reaction Al(CH3CH(CH2)CH3)2(hfac)* → Al(CH3CH(CH2)CH3)2* + hfac* on Al/Cu-terminated θ-CuAl2(101), hfac: hexafluoroacetylacetonate / rev-vdW-DF2 (remark: the surface itself rearranges; DFT didn't follow the whole path) / Al-O distance in the transition state (breaking bond): 4.24 Å / magnitude of the transition state's imaginary frequency (rigid slab): 46 cm-1 / net Bader charge on the adsorbate in the transition state: -1.59 e / zero-point correction to the forward barrier: -0.06 eV
dissociation Al(C₂H₅)(acac)* → Al(C₂H₅)* + acac* on the Al/Ru-terminated RuAl(110) surface, acac: acetylacetonate / rev-vdW-DF2 (remark: DFT didn't follow the whole path) / Al-O distance in the transition state (breaking bond): 2.11 Å / magnitude of the transition state's imaginary frequency (rigid slab): 163 cm-1 / net Bader charge on the adsorbate in the transition state: -0.46 e / zero-point correction to the forward barrier: 0.01 eV